[PBEsol ΔSCF on r2SCAN+rVV10 geometries] amorphous Si3N4 with 4.3 NH2 and 4.3 NH per nm², surface N atom (bonded to H and 2 Si; donating an H bond to N; 1.7 Å below the adsorbate-free surface's top heavy atom) beside reacted CF3COOH (split into C2F3O2 (on Si) and H (on N)), coverage 0.86 per nm² (remark: its lab check passed, but had no case like this; one small patch, and a learned potential made the glass; the surface is metastable, as it has a lower form; other products may be lower): N 1s core-level binding energy (CLBE, from the surface's pre-adsorption vacuum level, aligned to one measured peak) = 401.66 eV, nitrogen 1s core-electron binding energy shift (ΔCEBE) from the same level in the substrate = 0.50 eV